Relaxed structures from a DFT study of the etch step (*Ge)(*GeF)2GeF + F(g) → (*GeF)2GeF2 + *Ge• (F• breaking the Ge-Ge back bond) on Ge(110), with one F on each top Ge atom

They can include metastable forms and reference structures, such as a clean host or a free molecule. Learned potentials proposed many of the starting structures, and made any amorphous part.

A slab (F13Ge60H12, net moment 1 μB), relaxed in r2SCAN+rVV10 with the first 24 atoms held:
85
Lattice="11.9997 0 0 0 11.3135 0 0 0 25" pbc="T T F"
H 2 0.518 6
H 6 0.518 6
H 10 0.518 6
H 0 3.724 6
H 4 3.724 6
H 8 3.724 6
H 2 6.175 6
H 6 6.175 6
H 10 6.175 6
H 0 9.381 6
H 4 9.381 6
H 8 9.381 6
Ge 2 1.414 7.253
Ge 6 1.414 7.253
Ge 10 1.414 7.253
Ge 0 2.828 7.253
Ge 4 2.828 7.253
Ge 8 2.828 7.253
Ge 2 7.071 7.253
Ge 6 7.071 7.253
Ge 10 7.071 7.253
Ge 0 8.485 7.253
Ge 4 8.485 7.253
Ge 8 8.485 7.253
Ge 1.996 -0.001 9.232
Ge 10.004 -0.001 9.232
Ge 0 4.24 9.242
Ge 3.998 4.249 9.225
Ge 8.001 4.249 9.225
Ge 1.998 5.661 9.248
Ge 6 5.654 9.217
Ge 10.002 5.661 9.248
Ge 0 9.895 9.226
Ge 3.992 9.898 9.24
Ge 8.007 9.898 9.24
Ge 6 11.3 9.227
Ge 2.009 1.418 11.22
Ge 6 1.404 11.221
Ge 9.991 1.418 11.22
Ge 0 2.827 11.242
Ge 4.004 2.824 11.202
Ge 7.996 2.824 11.202
Ge 6 7.091 11.182
Ge 0 8.481 11.214
Ge 3.994 8.486 11.238
Ge 8.005 8.487 11.239
Ge 1.995 7.058 11.267
Ge 10.004 7.058 11.267
Ge 6 5.663 13.14
Ge 6 0.002 13.229
Ge 4.016 4.241 13.183
Ge 7.984 4.241 13.183
Ge 0 9.958 13.151
Ge 2.033 11.312 13.207
Ge 9.967 11.312 13.207
Ge 0 4.215 13.263
Ge 1.998 5.647 13.29
Ge 10.002 5.647 13.29
Ge 4.024 9.875 13.267
Ge 7.975 9.875 13.268
Ge 0 8.573 15.125
Ge 2.049 1.408 15.206
Ge 9.95 1.408 15.206
Ge 0 2.748 15.244
Ge 6 6.994 15.172
Ge 3.902 3.003 15.289
Ge 8.098 3.003 15.289
Ge 1.947 7.14 15.27
Ge 10.052 7.14 15.27
Ge 4.021 8.414 15.266
Ge 7.979 8.414 15.267
F 6.001 0.5 16.084
Ge 6 2.236 16.3
F 3.327 4.305 16.305
F 8.673 4.306 16.305
F 6 5.714 16.374
F 0 9.695 16.454
F 2.158 0.338 16.566
F 9.842 0.338 16.566
F 0 3.811 16.613
F 4.133 9.459 16.644
F 7.867 9.459 16.644
F 1.703 6.305 16.763
F 10.297 6.305 16.763
F 6 2.434 18

A slab (F13Ge60H12, net moment 1 μB), relaxed in r2SCAN+rVV10 with the first 24 atoms held:
85
Lattice="11.9997 0 0 0 11.3135 0 0 0 25" pbc="T T F"
H 2 0.518 6
H 6 0.518 6
H 10 0.518 6
H 0 3.724 6
H 4 3.724 6
H 8 3.724 6
H 2 6.175 6
H 6 6.175 6
H 10 6.175 6
H 0 9.381 6
H 4 9.381 6
H 8 9.381 6
Ge 2 1.414 7.253
Ge 6 1.414 7.253
Ge 10 1.414 7.253
Ge 0 2.828 7.253
Ge 4 2.828 7.253
Ge 8 2.828 7.253
Ge 2 7.071 7.253
Ge 6 7.071 7.253
Ge 10 7.071 7.253
Ge 0 8.485 7.253
Ge 4 8.485 7.253
Ge 8 8.485 7.253
Ge 0 4.241 9.241
Ge 3.998 4.25 9.225
Ge 8.002 4.25 9.224
Ge 1.998 5.661 9.246
Ge 6 5.654 9.218
Ge 10.001 5.661 9.246
Ge 0 9.894 9.228
Ge 3.993 9.897 9.24
Ge 8.007 9.897 9.24
Ge 1.996 11.311 9.231
Ge 6 11.298 9.225
Ge 10.003 11.311 9.231
Ge 2.008 1.417 11.218
Ge 6 1.411 11.213
Ge 9.992 1.417 11.219
Ge 0 2.827 11.239
Ge 4.002 2.826 11.202
Ge 7.997 2.826 11.202
Ge 6 7.087 11.188
Ge 0 8.476 11.214
Ge 3.996 8.486 11.239
Ge 8.003 8.486 11.239
Ge 1.997 7.056 11.265
Ge 10.002 7.056 11.265
Ge 6 0.006 13.217
Ge 4.016 4.237 13.189
Ge 7.983 4.236 13.188
Ge 6 5.661 13.152
Ge -0.001 9.948 13.154
Ge 2.026 11.308 13.203
Ge 9.972 11.308 13.204
Ge 0 4.216 13.258
Ge 1.999 5.644 13.286
Ge 10 5.644 13.286
Ge 4.022 9.88 13.268
Ge 7.977 9.88 13.268
Ge -0.001 8.561 15.131
Ge 2.039 1.403 15.201
Ge 9.96 1.403 15.202
Ge 0 2.751 15.238
Ge 5.999 7.005 15.181
Ge 3.905 2.976 15.284
Ge 8.094 2.976 15.283
Ge 1.952 7.134 15.263
Ge 10.047 7.134 15.263
Ge 4.018 8.42 15.265
Ge 7.981 8.42 15.265
F 5.999 0.434 16.039
Ge 6 2.17 16.268
F 3.366 4.266 16.331
F 8.63 4.268 16.33
F 5.999 5.744 16.398
F 11.997 9.674 16.466
F 2.137 0.33 16.561
F 9.863 0.333 16.564
F 0 3.813 16.606
F 4.112 9.459 16.648
F 7.888 9.462 16.647
F 1.727 6.281 16.749
F 10.273 6.281 16.749
F 6.002 2.348 17.971
